Computed values

compound  case  theory  remark  result
reaction of F⁻ with SiF₃-CF₃ in water that breaks the Si-C bond (cluster model of an as-made or post-plasma low-k film)  3 extra explicit H2O, [etchant] = 1 M, associative pathway  ωB97M-V/C-PCM//B3LYP-D4  this method missed its lab check; no saddle was found, so a constrained structure stands in for it  Gibbs free energy of the first transition state (Si-F bond formation) relative to the separated reactants at 25 °C 37.6 kJ/mol
interstitial O near the SiO₂/Al₀.₂₅Ga₀.₇₅N interfaces on both polar faces  0.3 Å into the amorphous SiO2 from interface 2, the N face, (000-1), of Al0.25Ga0.75N against SiO2, bonded to 1 Ga + 1 O + 1 Si at charge +2, bonded to 1 Ga + 1 Si at charge -2  r²SCAN  one site in one model; shallow levels aren't counted; the defect moves or rebonds away from this site; its depth differs with its charge  lowest-energy charge state with the Fermi level at the Al₀.₂₅Ga₀.₇₅N valence band edge 0.00 e; stable charge state at the CBM of Al₀.₂₅Ga₀.₇₅N -2 e
amorphous In-Zn-O with In:Zn = 1:3  Zn atom (bonded to 4 O at 1.93 to 2.02 Å), pristine, quenched model 6  LAK on r2SCAN geometries  such values missed their lab check; a learned potential made the glass  electric quadrupole interaction constant C_Q(⁶⁷Zn) 13.3 MHz
amorphous In-Ga-O with In:Ga = 1:2  Ga atom (bonded to 4 O; 2.50 Å from the defect) at interstitial H (charge -1; as a hydroxyl; nearest metals Ga at 2.4 Å, Ga at 2.5 Å, Ga at 2.7 Å, Ga at 2.8 Å and In at 3.2 Å)  r²SCAN  not checked against measurements; a learned potential made the glass; it may ionize in a larger cell; metals trap two of the electrons, and in HSE06 such forms are almost never as stable as charge +1; without the cell's charged background, about 0.2 eV higher per unit of positive charge; with the core hole its sign may differ  initial-state ΔBE(Ga 1s) vs. the Ga mean in the defect-free film -0.17 eV; initial-state gallium 1s core-electron binding energy minus that of the same atom without the defect -0.18 eV